Computed values

formula	space group	method	remark	result
Ba2AlOsO6	Fm-3m	r²SCAN	-	spacing between the uppermost valence band and the next one of like spin 0.39 eV
PrBi₂O₄Cl	P4/mmm	HSE06	4f levels left out	computed direct gap Eg^dir 2.70 eV; computed band gap including spin-orbit coupling 2.08 eV; computed minimum vertical band gap in the presence of SOC 2.57 eV